vdW-DF2 gives P(OMe)3 adsorbed on bare Cu(111) (associative (non-dissociative) adsorption at 1.14 nm⁻²) a length of the shortest adsorbate-to-surface P-Cu bond of 2.35 Å.
r2SCAN+rVV10 predicts that PH$_{3}$ adsorbate on a clean Cu$_{2}$O(111) substrate (associative (non-dissociative) adsorption at 0.81 nm⁻²) (remark: distant slab atoms move, so it may depend on the cell's size; the surface is metastable, as it has a lower form) has a length of the shortest adsorbate-to-surface P-Cu bond of 2.13 Å and a maximum change in P–H bond length upon adsorption of -0.010 Å.